compound & symmetry & case & theory & remark & result \\
\hline
SiO2 & I4_1/amd & -2.4% axial strain along [100] at fixed cross-section & non-SCC DFTB (tight binding) & - & min. optical phonon freq. at Γ (imag. as negative) 382.8 cm⁻¹ \\
alpha-BeI2 & - & - & r²SCAN+D3(BJ) & doubtful & directionally averaged hole effective mass (harmonic mean) 0.741 mₑ \\